- monoclinic hafnia (space group No. 14), titanium-nitrogen pair (Ti_Hf–Nᵢ), charge 0, spin 1/2, about C1 symmetry, nucleus: O with 1 Ti at 1.94 Å and 2 Hf at 2.05 to 2.11 Å, 2.94 Å from the atom with the most spin: HSE06 (remark: this charge is never the stable one; the sign means little, as η is near 1) ¹⁷O C_Q -2.00 MHz, asymmetry parameter η 0.90
- alpha-aluminum oxide, germanium-silicon pair (Ge_Al–Si_Al), charge +1, spin 1/2, about C1 symmetry, nucleus: O with 3 Al at 1.85 to 2.00 Å and 1 Ge at 1.87 Å, 1.87 Å from the atom with the most spin: r2SCAN on HSE06 geometries (remark: this charge is never the stable one; the sign means little, as η is near 1) ¹⁷O C_Q -2.99 MHz